Calculated properties

[PBEsol] GaP (#136): conduction-band effective mass = 0.26 mₑ [experiment: GaP (zincblende, F-43m): electron mass = 0.35 m_e]